Calculated properties

tetragonal BaInGa3 (I-4m2), +3% equibiaxial strain in (001) by PET-MAD-S 1.6 (machine-learned potential) => energy relative to the unstrained structure 10.93 meV per atom, mean in-plane normal stress in the tension-positive convention 2.325 GPa
tetragonal ordered Sc0.5Al0.5N (P4/mmm), +2.4% biaxial (001) strain at constant perpendicular cell length by r2SCAN => energy relative to the unstrained structure 17.89 meV per atom, mean in-plane normal stress in the tension-positive convention 11.50 GPa
trigonal TiSnPtS6 (P3m1), +1.8% shear, axes [1-100] and [11-20] by r2SCAN+D3(BJ) => energy relative to the unstrained structure 1.246 meV per atom, stress in shear 1.085 GPa
In4NSbPAs (Cm), +1.5% uniaxial strain along [010] by PET-OMat-S+D3(BJ) (machine-learned potential) => energy relative to the unstrained structure 0.715 meV per atom, uniaxial stress (+ tensile, − compressive) 0.669 GPa
CuIn2AsSe2 (I-4m2), -1.5% biaxial strain in the (001) plane by PBEsol+SOC => energy relative to the unstrained structure 2.472 meV per atom, mean in-plane normal stress in the tension-positive convention -1.053 GPa
trigonal RaSr2Se3 (P-3m1), +2% equibiaxial strain in (11-20) by PBEsol => energy relative to the unstrained structure 6.354 meV per atom, mean in-plane normal stress in the tension-positive convention 1.528 GPa
NbGaF6 (P312), -0.8% biaxial strain in the (0001) plane by r2SCAN (remark: doubtful: it relaxed to a cell whose proportions differ from the given one's by over 8%) => energy relative to the unstrained structure 0.066 meV per atom, mean in-plane normal stress in the tension-positive convention -0.079 GPa
tetragonal Rh2PdZn3 (P4/mmm), +1% equibiaxial strain in (100) by PET-OMat-S (machine-learned potential) => energy relative to the unstrained structure 1.642 meV per atom, mean in-plane normal stress in the tension-positive convention 1.920 GPa
L12 Ni3Ge (Pm-3m), -4.5% equibiaxial strain in (111) by CHGNet 0.3.0 (machine-learned potential) => energy relative to the unstrained structure 37.30 meV per atom, mean in-plane normal stress in the tension-positive convention -14.84 GPa
rhombohedral tricalcium silicate (R3m), +1% [0001] uniaxial strain, lateral dimensions fixed by r2SCAN => energy relative to the unstrained structure 0.721 meV per atom, uniaxial stress (+ tensile, − compressive) 1.681 GPa
orthorhombic AgHS (Aem2), +0.75% equibiaxial strain in (100) by r2SCAN+D3(BJ) => energy relative to the unstrained structure 0.054 meV per atom, mean in-plane normal stress in the tension-positive convention 0.070 GPa
L12 Au3Cu, +2% biaxial (110) strain at constant perpendicular cell length by PET-MAD-S 1.6 (machine-learned potential) => energy relative to the unstrained structure 9.889 meV per atom, mean in-plane normal stress in the tension-positive convention 4.725 GPa
cubic TaIrGe (F-43m), +1% equibiaxial strain in (110) by r2SCAN => energy relative to the unstrained structure 3.887 meV per atom, mean in-plane normal stress in the tension-positive convention 3.431 GPa
AlInSbBi (Pmm2), -2.4% biaxial strain in the (010) plane, other dimensions held by vdW-DF2 => energy relative to the unstrained structure 10.73 meV per atom, mean in-plane normal stress in the tension-positive convention -1.976 GPa
tetragonal silicon disulfide, +1.6% equibiaxial strain in (001) by MS-PBEl => energy relative to the unstrained structure 0.911 meV per atom, mean in-plane normal stress in the tension-positive convention 0.444 GPa
Zn2TeSe (Cm), +1.6% biaxial strain in the (001) plane by r2SCAN => energy relative to the unstrained structure 1.450 meV per atom, mean in-plane normal stress in the tension-positive convention 0.484 GPa
monoclinic In3GaP3As (Pm), -0.75% equibiaxial strain in (001) by r2SCAN => energy relative to the unstrained structure 1.221 meV per atom, mean in-plane normal stress in the tension-positive convention -1.053 GPa
rhombohedral IGZO (R3m), +4.5% shear, axes [0001] and [11-20] by PET-OMAD-S (machine-learned potential) => energy relative to the unstrained structure 4.383 meV per atom, stress in shear 2.706 GPa
orthorhombic Sn3PbSi2 (Imm2), +1.2% equibiaxial strain in (100) by PET-OMat-S (machine-learned potential) => energy relative to the unstrained structure 2.131 meV per atom, mean in-plane normal stress in the tension-positive convention 0.883 GPa
rhombohedral LaPdCuZn (R3m), -3.6% equibiaxial strain in (11-20) by PET-OMat-S (machine-learned potential) => energy relative to the unstrained structure 19.92 meV per atom, mean in-plane normal stress in the tension-positive convention -4.568 GPa
rhombohedral Mg2Hg3Se3Te2 (R3m), +3% biaxial (0001) strain at constant perpendicular cell length by PET-OMAD-S+D3(BJ) (machine-learned potential) => energy relative to the unstrained structure 16.71 meV per atom, mean in-plane normal stress in the tension-positive convention 2.880 GPa
tetragonal LaCu2BiO2Se2 (P4mm), +1.5% equibiaxial strain in (100) by AM05 => energy relative to the unstrained structure 3.283 meV per atom, mean in-plane normal stress in the tension-positive convention 2.118 GPa
beta-Ga2O3 (C2/m), +1.2% biaxial strain in the (100) plane by PBEsol => energy relative to the unstrained structure 2.184 meV per atom, mean in-plane normal stress in the tension-positive convention 2.745 GPa
tetragonal MgCdGe2As4 (I-4), +2% strain applied along the [100] axis by PET-OMat-S (machine-learned potential) => energy relative to the unstrained structure 1.731 meV per atom, uniaxial stress (+ tensile, − compressive) 1.059 GPa